We ran PBEsol on r2SCAN geometries on Ga solute in orthorhombic NiSi (space group Pnma, orthorhombic) (rich conditions defined by equilibrium with the elemental solids or by vacancy formation energies falling to zero, other intermetallic or compound phases disregarded) (remark: not checked against measurements) and found that its equilibrium interstitial diffusion activation energy Q in the Ni-rich limit, measured from its lowest-energy site is 4.87 eV and its equilibrium interstitial diffusion activation energy Q in the Si-rich limit, measured from its lowest-energy site is 3.69 eV.